DFT results

At the PET-MAD-S 1.6 (machine-learned potential) level, TiMoC2 (No. 166) shows a volume of 10.2 Å³ per atom.
According to LDA, Ti2Ru2CN (No. 119) has a volume of 11.2 Å³ per atom.